{"formula": "chalcopyrite-type CuPN2", "xc": "the RPA on the rivals' mixture (on r²SCAN's orbitals)", "energy above the rivals' mixture by the RPA [meV per atom]": -49}
{"formula": "trigonal NbCr2C2", "sg": "#164", "xc": "the RPA on the rivals' mixture (on r²SCAN's orbitals)", "energy above the rivals' mixture by the RPA [meV per atom]": 77}
{"formula": "cubic TiVRuAl", "sg": "#216", "xc": "the RPA on the rivals' mixture (on r²SCAN's orbitals)", "energy above the rivals' mixture by the RPA [meV per atom]": 103}
{"formula": "antifluorite Ir2P", "xc": "the RPA on the rivals' mixture (on r²SCAN's orbitals)", "energy above the rivals' mixture by the RPA [meV per atom]": 50}